Calculated properties

Task: estimate the HSE06+D3(BJ) result for Mo4SSe6Te (Cm).
Answer: calculated minimum direct band gap 1.417 eV